Calculated properties

compound & case & method & remark & reaction energy with each species adsorbed separately [eV] \\
\hline
reaction Ru(hfac)2(CO)2* + O* → Ru(CF3C(O)CC(CF3)O)(hfac)(CO)2* + OH* on Ru(0001) & hfac: hexafluoroacetylacetonate & r²SCAN+rVV10//rev-vdW-DF2 & this method puts whole depositions too far uphill & -0.17 \\
conversion of adsorbed BH$_{3}$ and adsorbed fluorine into adsorbed BH$_{2}$ and adsorbed HF on Mo(111) & - & r²SCAN+rVV10//rev-vdW-DF2 & not checked against measurements & 1.28 \\